Ba4AuZn (P4/mmm, no. 123) | optPBE-vdW | density of states within about 0.2 eV of the Fermi level: 1.151 states/eV per atom